Calculations on C out-diffusion at the stepped Rh(211) surface (1.4 C nm⁻², initial state: lowest-energy site 2.15–4.3 Å deep, final state: lowest-energy site ≤ 2.15 Å deep) with rev-vdW-DF2 + harmonic transition-state theory (remark: this method missed its lab check) yield a log10 of the rate coefficient in 1/s at 200 °C of -4.3, a log10 of the rate coefficient in 1/s at 300 °C of -1.3 and a log10 of the rate coefficient in 1/s at 400 °C of 0.8.
Calculations on the recoil ejection of HfCl from the surface of amorphous HfO2 with 6.7 OH per nm², then modified (OH replaced by Cl: 1.7 per nm²) (kick along the outward normal to the group HfCl as a whole with ligands that it shared with its neighbours, which has 6 Hf-O and 1 Cl-Hf bonds to the surface and whose Hf lies 3.57 Å below the highest atom, 1.19 nm² cell at 0 K) with r2SCAN meta-GGA (remark: a learned potential made the glass; on a coarse k-mesh that may miss the band edges) yield a calculated VBM–CBM gap of the slab before the recoil kick of 4.38 eV.
With r2SCAN meta-GGA, we obtain for a Ga atom (neighbours O at 1.81, 1.82, 1.83 and 1.89 Å; nearest metal Ga at 3.14 Å; 2.42 Å from the defect) at interstitial H (charge +1; as a hydroxyl; nearest metals Ga at 2.4 Å, Ga at 2.4 Å, Ga at 2.8 Å, Ga at 3.0 Å and Ga at 3.1 Å) in amorphous GaZnO_x (Ga/Zn = 5/1) (remark: such values missed their lab check; a learned potential made the glass) a ⁷¹Ga quadrupole coupling C_Q (eQV_zz/h) of 14.8 MHz and an asymmetry parameter of the nuclear quadrupole interaction of 0.71.
With transition-state theory on rev-vdW-DF2 with r²SCAN+rVV10's prefactor, we obtain for a single Ag adatom on bare Si(100), with buckled dimers (p(2×2)) (remark: the same calculation in r2SCAN+rVV10 missed its lab check on barriers) a hopping rate per path in the second easiest direction at 25 °C of 91 s⁻¹, a hopping rate per path in the second easiest direction at 100 °C of 13000 s⁻¹, a hopping rate per path in the second easiest direction at 250 °C of 3.5e+06 s⁻¹ and a hopping rate per path in the second easiest direction at 400 °C of 7.9e+07 s⁻¹.
With rev-vdW-DF2, we obtain for an adsorbed O atom on the Ir(100) surface (1.7 O/nm², most stable site) (remark: the real surface reconstructs, unlike this one) a lowest of three vibrational eigenfrequencies with only the O atom free to move of 112 cm-1, a middle of three vibrational eigenfrequencies with only the O atom free to move of 435 cm-1 and an O vibrational frequency (highest of three modes, frozen lattice) of 524 cm-1.
Calculations on the band of the O-H stretch of weakly hydrogen-bonded OH bonded to Al (one mode per cell) at the reacting site after the step O-H* + Hf(NMe2)4 → O-Hf(NMe2)3* + HNMe2 on AlN(10-10), with one OH on each top Al and one H on each top N (0.9 nm² cell) with rev-vdW-DF2 (remark: the product may have lower forms) yield an average length of the bonds undergoing the stretching vibration of 0.972 angstrom.
Calculations on monolayer AlInSe₂Te in the α-In₂Se₃ structure (bottom to top: Se-Al-Te-In-Se) (reversed form, fourfold metal above, in the cell of the polar form with fourfold metal below) with r2SCAN meta-GGA (remark: not checked against measurements) yield a valence band edge E_v relative to the vacuum above the top surface of -4.922 eV and an E_C − E_vac,top of -4.025 eV.
With r2SCAN meta-GGA, we obtain for an O atom (bonded to 1 In and 2 Ga; 3.00 Å from the defect) at interstitial H (charge +1; as a hydroxyl; nearest metals Ga at 2.4 Å, Zn at 2.5 Å, Ga at 3.2 Å, Ga at 3.3 Å and In at 3.4 Å) in non-crystalline InGaZnO₄ formed by cooling at 270 kelvin per picosecond (remark: not checked against measurements; a learned potential made the glass; without the cell's charged background, about 0.2 eV higher per unit of positive charge; with the core hole its sign may differ) an initial-state O 1s binding energy relative to the average for oxygen in the defect-free film of 0.79 eV and an initial-state O 1s core-level shift (CLS) from the same atom's binding energy in the pristine structure of 0.18 eV.
With PBEsol on r²SCAN geometries, we obtain for vacancy-mediated migration of Rh in cubic ruthenium monosilicide [Pm3̄m] (occupying the Ru lattice site, associated with a missing Ru atom) (remark: not checked against measurements; an upper bound; sensitive to the numerical settings; activation energies built on it missed their lab check) an E_m (3D) of 4.08 eV and a maximum saddle-point energy of the dopant-moving jumps, with the lowest dopant–vacancy pair as zero of 3.24 eV.
Calculations on gallium at the coincidence-lattice interface between Mo(110) and bcc Ta(110) (interfacial solute density of one atom per 0.63 nm², 9:8 surface cells in coincidence at 19.5°, tantalum layer strained by 1.1% and 1.1%) with DFT (PBEsol) (remark: not checked against measurements; an idealized interface, with no sites tried inside the Ta; an atom of the conductor has entered the other material) yield an E_seg at the most favorable segregation site, relative to a substitutional site in bulk Mo (negative if bound) of -0.34 eV.
With transition-state theory on RPBE with r²SCAN+rVV10's prefactor, we obtain for a single Zr atom adsorbed at an A-type, square-microfaceted step of Cu(111) (remark: the same calculation in r2SCAN+rVV10 missed its lab check on barriers; the adatom is metastable, as it's lower once it enters or rearranges the surface; the prefactor is assumed, and may be tenfold off; only a scale, as the barrier is under 3 kT) an exchange-mediated step-descent rate per path, 25 °C of 9e+11 s⁻¹, an exchange-mediated step-descent rate per path, 100 °C of 1e+12 s⁻¹, an exchange-mediated step-descent rate per path, 250 °C of 1.2e+12 s⁻¹ and an exchange-mediated step-descent rate per path, 400 °C of 1.3e+12 s⁻¹.
With optB88-vdW//rev-vdW-DF2, we obtain for the reaction Rh(CH2CHCH2)(CO)2* → Rh(CH2CCH2)(CO)2* + H* on Si-terminated MnP-type RhSi(011) (axes b < a < c) precovered with 7.6 CH3 per nm² (slab cell with a surface area of 1.58 nm²) (remark: the same calculation in rev-vdW-DF2 missed its lab check on clean surfaces' barriers; the barrier may be far too high, as the path may not begin at the reactant's lowest pose; the layer rearranges into a higher form than its reference, and a lower one may exist; the search may have missed a lower arrangement of the layer; the barrier may be too low, as DFT didn't follow the whole path) an E_a,app (from the gas-phase reactant) of 1.42 eV and a change in transition-state energy from the clean surface, with both energies relative to the gas of 2.34 eV.
With optB86b-vdW, we obtain for polar α-In₂Se₃-type monolayer Al₂Te₃ covered with a monolayer of PtS₂ ((2×2)/(√3×√3)R30° supercell, polar layer strained to match, polarization pointing away from PtS₂ on its octahedral side) (remark: not checked against measurements) a calculated bandgap energy of 0.87 eV.
Calculations on the reaction Mo((CH3)3CN)2(N(CH3)2)2* → Mo(CH3C(CH2)(CH3)N)((CH3)3CN)(N(CH3)2)2* + H* on Mo(110) precovered with 2.3 (CH3)3CN per nm² (slab cell with a surface area of 1.75 nm²) with r²SCAN+rVV10//rev-vdW-DF2 (remark: the same calculation in rev-vdW-DF2 missed its lab check on clean surfaces' barriers) yield an activation energy from the adsorbed reactant of 0.75 eV.
With r²SCAN+rVV10, we obtain for layered hexagonal Al₀.₆₇Sc₀.₃₃N alloyed with Ca and Ti (2.08% and 2.08% of the cation sublattice, respectively), flat layers imposed (zero external stress, random alloy modelled by one Al₃₀Sc₁₆TiCaN₄₈ SQS) (remark: not checked against measurements) an a of 3.449 angstrom and a cell parameter c of 4.294 angstrom.
Calculations on Al on Mg's site next to Sc on Mg's site in MgO [Fm-3m] (charge +1, spin 1/2, about C2v symmetry, nucleus: O with 5 Mg at 2.03 to 2.12 Å and 1 Sc at 2.20 Å, 2.2 Å from the atom with the most spin, mean of 2 alike) with HSE06 hybrid DFT yield a smallest-magnitude principal value of the ¹⁷O hyperfine tensor of -5.13 MHz, an oxygen-17 hyperfine interaction tensor eigenvalue with the middle absolute value of -5.33 MHz, a ¹⁷O principal hyperfine coupling constant (largest in magnitude) of -19.1 MHz and a core-polarization contribution to the ¹⁷O isotropic hyperfine coupling constant of 2.34 MHz.
With HISS + one-dimensional multiphonon theory with HSE06 coupling, we obtain for Ni at the La position in hexagonal lanthanum oxide [P3̄m1] (spin magnetic moments of 3 and 2 μB in charge states 0 and -1, respectively) (remark: the carrier changes its orbital on the way; the host also self-traps holes; from an extrapolated curve; other routes probably dominate; depends on where the coupling is taken; such values missed their lab check badly, and real capture can be far faster) a σ_p(T = 300 K) for direct multiphonon capture of a hole at a defect of charge -1 of 1.2e-15 cm².
Calculations on wurtzite GaN co-doped with Sr (4.17% of cation sites) and Zr (4.17% of cation sites) (fully relaxed, one Ga₄₄Sr₂Zr₂N₄₈ SQS, uniform switching through the layered hexagonal (P6_3/mmc) structure) with r2SCAN meta-GGA (remark: the same calculation in r2SCAN+rVV10 missed its lab check; real films switch at far lower fields) yield an E_c,int from the path's maximum slope, forward direction of 35.8 MV/cm and a backward intrinsic coercive field (maximum-slope estimate from the switching path) of 34.2 MV/cm.
With r2SCAN meta-GGA, we obtain for an In atom (with a share of the trapped electrons; neighbours O at 2.11, 2.18, 2.22 and 2.47 Å; nearest metal Ga at 2.68 Å; 3.66 Å from the defect) at interstitial H (charge -1; as a hydroxyl; nearest metals Ga at 2.2 Å, Ga at 2.3 Å, Ga at 2.3 Å, Ga at 2.6 Å and Ga at 2.7 Å) in amorphous InGaO_x (In/Ga = 1/5) (remark: a learned potential made the glass; metals trap two of the electrons, and in HSE06 such forms are almost never as stable as charge +1; includes a lasting rearrangement of the glass) a n_s(defect) − n_s(no defect) within the same atom's sphere of 0.17.
With LAK on r²SCAN geometries, we obtain for an O atom (bonded to 1 In and 2 Ga; 2.29 Å from the defect) at an O vacancy holding one H (charge -1; as H on metal; the missing O was bonded to 1 In, 1 Ga and 2 Zn; nearest metals In at 1.6 Å, Ga at 1.6 Å, Zn at 2.5 Å, Ga at 2.9 Å and Zn at 2.9 Å) in amorphous In-Ga-Zn-O (In:Ga:Zn = 1:1:2) (remark: such values missed their lab check; a learned potential made the glass; metals trap two of the electrons, and in HSE06 such forms are almost never as stable as charge +1) a ¹⁷O quadrupole coupling C_Q (eQV_zz/h) of 4.96 MHz.
With ωB97M-V/SMD//B3LYP-D4, we obtain for the second transition state in the aqueous cleavage of the Si-N bond of SiF3-N(SiH3)2 (a cluster model of silicon nitride) by HF (no further explicit waters, etchant at 1 mol/L, associative path; at this point: Si-N breaks) a Wiberg bond order (WBO) of the silicon–nitrogen bond to the leaving group of 0.10, an IAO-derived charge of the silicon center of 2.17 e and an IAO partial charge of the leaving nitrogen atom of -1.17 e.
With rev-vdW-DF2//r²SCAN+rVV10, we obtain for the reaction H(surface) + 1/2 Cl2(g) → Cl(surface) + 1/2 H2(g) on diamond(100)-(2×1), with one H on each dimer atom, after replacing 7.9 H per nm² by Cl (1.01 nm² slab cell) (remark: r2SCAN+rVV10 missed its lab check on metals) an integral reaction energy at this coverage, averaged from zero coverage of -0.19 eV.
Calculations on the arsenic vacancy near the interface between Al₂O₃ and In-terminated InAs(001) (8.2 Å into the InAs from interface 2, the lower cation-terminated (001) face of InAs against Al2O3, at a site bonded to 4 In) with r2SCAN meta-GGA (remark: one site in one model; a charge may be bound only by the small cell; the same calculation in HSE06 missed its lab check) yield an effective correlation energy U for defect charge q = -1 of 0.70 eV.
Calculations on an O atom (bonded to 3 In; 2.84 Å from the defect) at interstitial H (charge -1; as a hydroxyl; nearest metals Ga at 2.3 Å, In at 2.3 Å, In at 2.6 Å, In at 2.9 Å and Ga at 2.9 Å) in amorphous In-Ga-Zn-O (In:Ga:Zn = 3:2:1) with r2SCAN meta-GGA (remark: not checked against measurements; a learned potential made the glass; it may ionize in a larger cell; metals trap two of the electrons, and in HSE06 such forms are almost never as stable as charge +1; without the cell's charged background, about 0.2 eV higher per unit of positive charge; with the core hole its sign may differ) yield an initial-state O 1s binding energy relative to the average for oxygen in the defect-free film of -0.37 eV and an initial-state O 1s core-level shift (CLS) from the same atom's binding energy in the pristine structure of 0.08 eV.